beta-Si3N4, interstitial B, net charge +1 e / HSE06 hybrid DFT (remark: its small supercell probably lowers the symmetry) / distance between B and its nearest N neighbour: 1.45 Å / B–N stretching force constant for the nearest N atom: 20.2 eV/Å² / distance from B to each of its 2nd to 3rd closest N neighbors: 1.54 Å / B–N stretching force constant for the 2nd to 3rd nearest N atoms: 9.2 eV/Å² / distance between B and its nearest Si neighbour: 2.31 Å / B–Si stretching force constant for the nearest Si atom: 6.5 eV/Å²